Crystal	Case	Functional	Remark	Result
Ru at the coincidence interface of Cu(111) with two sheets of 2H-MoS2	one solute atom per 1.04 nm², matched at 19:12 surface cells, rotated by 6.6°, MoS2 strained by -0.2% and -0.2%	r2SCAN+rVV10	not checked against measurements; an idealized interface, with no sites tried inside the MoS2	free-surface segregation energy from a substitutional site in bulk Cu (negative if bound) (solute on the Cu fracture surface) 0.12 eV
Si dopant in an asymmetrical Σ9 [1-10] (111)/(-1-15) tilt grain boundary of FCC Cu	one solute atom per 1.00 nm²	r²SCAN	not checked against measurements	free-surface segregation energy from a substitutional site in bulk Cu (negative if bound) (solute at its most stable site on either fracture surface) -0.43 eV
Mg at the coincidence-site interface joining Cu(001) to TiN(001)	one solute atom per 0.83 nm², matched at 13:9 surface cells, rotated by 33.7°, TiN strained by 1.5% and 1.5%	r²SCAN	not checked against measurements; an idealized interface, with no sites tried inside the TiN	free-surface segregation energy from a substitutional site in bulk Cu (negative if bound) (solute on the TiN fracture surface) 1.08 eV